{"compound": "(110) zinc blende SiGe surface", "system": "H-capped slab of thickness 4.0 Å", "method": "DFT-PBE", "slab thickness between the outermost non-H nuclei [Å]": 1.927, "d_min (non-H atoms only) [Å]": 2.404}